Calculated properties

Within r²SCAN+rVV10, a vanadium atom occupying a Cd lattice site in wurtzite cadmium(II) sulfide is found to have a distance from the V atom to its nearest neighbour, S (charge 0) of 2.41 Å and a displacement of the V atom from the lattice site (charge 0) of 0.13 Å.